First-principles data

According to r2SCAN meta-GGA, Co2O3 (cobalt(III) oxide) (#167) has a bulk elastic modulus of 282 GPa.